{"compound": "reaction Ru(EtCp)* + O* → Ru* + cyclo[C(CH2CH3)(O)CHCHCHCH]* on Ru(10-15)", "method": "optB88-vdW//rev-vdW-DF2", "remark": "the same calculation in rev-vdW-DF2 missed its lab check; the saddle is only one stage's, and another may be higher; the barrier may be far too high, as the path may not begin at the reactant's lowest pose; DFT didn't follow the whole path", "activation barrier from the separately adsorbed reactants [eV]": 2.64}
{"compound": "surface reaction CH₃C(O)CHC(CH₂)O* + O* ⟶ CH₂C(O)CHC(CH₂)O* + OH* on the Mo(321) slab", "method": "rev-vdW-DF2", "remark": "this method missed its lab check", "activation barrier from the separately adsorbed reactants [eV]": 1.44}
{"compound": "reaction Rh(cod)* + O* → Rh(cyclo[CH2CH2CHCHCH2CHCHCH])* + OH* on Rh(111)", "system": "cod: 1,5-cyclooctadiene", "method": "optB88-vdW//rev-vdW-DF2", "remark": "the same calculation in rev-vdW-DF2 missed its lab check", "activation barrier from the separately adsorbed reactants [eV]": 1.33}
{"compound": "reaction Ir(acac)(CO)2* + O* → Ir(CH3C(O)CC(CH3)O)(CO)2* + OH* on Ir(211)", "system": "acac: acetylacetonate", "method": "rev-vdW-DF2", "remark": "this method missed its lab check", "activation barrier from the separately adsorbed reactants [eV]": 2.18}
{"compound": "surface reaction TaBr₂* + H* → TaBr* + HBr* on the Al-terminated Al₃Ta(110) surface", "method": "optB88-vdW//rev-vdW-DF2", "remark": "the same calculation in rev-vdW-DF2 missed its lab check", "activation barrier from the separately adsorbed reactants [eV]": 1.87}
{"compound": "surface reaction MoO₂Cl₂* + H* → MoO₂Cl* + HCl* on the Si-terminated Mo₃Si(110) surface", "method": "optB88-vdW//rev-vdW-DF2", "remark": "the same calculation in rev-vdW-DF2 missed its lab check", "activation barrier from the separately adsorbed reactants [eV]": 1.18}
{"compound": "reaction NH* + O* → OH* + N* on Si-terminated C54-TiSi2(111)", "method": "optB88-vdW//rev-vdW-DF2", "remark": "the same calculation in rev-vdW-DF2 missed its lab check", "activation barrier from the separately adsorbed reactants [eV]": 0.57}
{"compound": "elementary step Ti(CH₃)Cl₃* + H* → TiCl₃* + CH₄* on N/Ti-terminated TiN(100)", "method": "RPBE//rev-vdW-DF2", "activation barrier from the separately adsorbed reactants [eV]": 0.34}
{"compound": "elementary step *AlF + *H → *Al + *HF on the Al-terminated (100) surface of RuAl", "method": "rev-vdW-DF2", "remark": "this method missed its lab check; a lower path, on which other bonds change too, may exist; a lower minimum lies just before the saddle", "activation barrier from the separately adsorbed reactants [eV]": 2.42}
{"compound": "MoO₂Br₂_ads + H_ads → MoO₂Br_ads + HBr_ads on the Si termination of hexagonal MoSi₂(101̄1)", "method": "rev-vdW-DF2", "remark": "this method missed its lab check", "activation barrier from the separately adsorbed reactants [eV]": 1.47}
{"compound": "NbI₅* + SiCl₃* → NbI₄* + SiCl₃I* step on the (101̄2) surface of NbSi₂ with Si termination", "method": "r2SCAN+rVV10//rev-vdW-DF2", "remark": "the same calculation in rev-vdW-DF2 missed its lab check; further bonds break past the saddle", "activation barrier from the separately adsorbed reactants [eV]": 0.42}